Computed values

1. CoNi4 (C2/m), (001) slab, d_slab = 5.2 Å: DFT-PBEsol E_vac − E_F 4.69 eV
2. TiMoC (P3m1), (11-20) surface, 7.5 Å film: DFT-PBE E_vac − E_F 3.53 eV
3. CsSrBr2Cl (Pm): PET-MAD-S 1.6 (machine-learned potential) ΔE_f -2.48 eV atom⁻¹
4. Ga2Al2N3P (P3m1), neutral Li interstitial, 32-atom cell: PBE+D3(BJ) density of states within about 0.4 eV of the Fermi energy 0.111 states/eV per atom
5. InGaS3 (R3c), (11-20) surface, 12.7 Å film: WC (remark: doubtful: the cells may differ in a second way, such as a distortion that only some of them made, so their differences needn't come from the stated change) valence band maximum below the vacuum level 6.61 eV
6. zinc-blende GaN (F-43m), neutral Ga vacancy, 32-atom cell, N-rich: PET-OMat-S (machine-learned potential) formation energy E_f 6.20 eV
7. PtAu (P4/mmm): EAM (force field) cell volume per atom 17.0 Å³ per atom
8. Fe4Pt4Ni3Pd (P1): DFT-r2SCAN (remark: doubtful: it includes the strain energy of another functional's geometry) ΔE_f -0.20 eV atom⁻¹
9. ordered Hf0.5Zr0.5N (P4/nmm), C_{N} (next to 5 Hf and 1 Zr), sublattice concentration 1/16: DFT-PBEsol substitution energy E_sub 1.51 eV
10. Si2GeSn (R3m), (11-20) surface, 4.1 Å film, hydrogen-capped: DFT-HSE06 calculated minimum vertical band gap 2.774 eV
11. WSTe (Pm): PBE+D3(BJ) mean spacing of neighbouring layers 6.567 Å
12. TaNbAsP (Imm2), (010) surface, 3.4 Å film: DFT-PBEsol valence band maximum below the vacuum level 4.97 eV
13. Pb3O4 (P42/mbc), neutral V_{O} (site 2 of 2), O-rich limit, 28-atom supercell: PW91 formation energy E_f 1.72 eV
14. TaMoSe4 (P-6m2), neutral Se vacancy (next to 3 Ta), 24-atom cell, from the pure elements: DFT (LDA) (remark: doubtful: it includes the strain energy of another functional's geometry) formation energy E_f 2.94 eV
15. W2MoCrN4 (P3m1), neutral Cr_{Mo}, 32-atom supercell: DFT-PBE (remark: doubtful) average outward displacement of the defect's nearest neighbors -0.026 Å, largest host-atom relaxation distance 0.053 Å
16. Ag5Al (P2/m): DFT-PBE ΔE_f -0.04 eV atom⁻¹
17. Fe2SSe (P4mm): PBE+D3(BJ) (remark: doubtful) lowest zone-center optical phonon frequency (negative if imaginary) 189.7 cm-1
18. PrNi2B2C (I4/mmm), (100) surface, 7.2 Å film: DFT-PBEsol E_vac − E_F 3.93 eV
19. ordered Sn0.75Si0.25 (I-42d): DFT-PBEsol ΔE_f 0.11 eV atom⁻¹
20. Fe3Ge (Pm-3m), (111) slab, d_slab = 8.4 Å: DFT-PBE net magnetic moment μ 1.68 μB/atom
21. ordered Al0.75Ga0.25N (P-43m): DFT-PBEsol E_mix (ref. GaN and AlN, both F-43m) 0.522 meV atom⁻¹
22. IrCu6Al (R-3m): SCAN density of states within about 0.4 eV of the Fermi energy 0.476 states/eV per atom
23. CoRuAl2 (Fm-3m), neutral Al_{Co}, 32-atom supercell: DFT-PBEsol density of states within about 0.4 eV of the Fermi energy 0.329 states/eV per atom
24. TlAlPAs (P3m1): PBE+D3 calculated band-gap energy 0.00 eV
25. C15 CaPt2 (Fd-3m): DFT-PBE density of states within about 0.4 eV of the Fermi energy 0.604 states/eV per atom
26. L10 FePt, (110) slab, d_slab = 7.6 Å: EAM (force field) γ_surf 2.68 J m-2
27. YScN2 (P4/mmm), (110) surface, 4.7 Å film: DFT-HSE06 valence band maximum below the vacuum level 3.34 eV
28. niningerite (MgS): DFT (LDA) calculated band-gap energy 2.56 eV
29. 10H-PbI2 (P3m1), 2D slab, 2L: r2SCAN+rVV10 electron affinity 3.78 eV
30. Y3AlO6 (Cm), (010) slab, d_slab = 5.2 Å: DFT-PBEsol mean nearest-neighbor separation 1.961 Å, film thickness (nucleus to nucleus) 4.821 Å, minimum interatomic distance 1.721 Å
31. AlCu (R-3m), (10-10) slab, d_slab = 5.6 Å: EAM (force field) γ_surf 1.40 J m-2
32. SnSi3Ge2N8 (Pm): DFT-PBEsol E_mix (ref. Si2GeN4 and Sn2GeN4, both P21/m) 64.98 meV atom⁻¹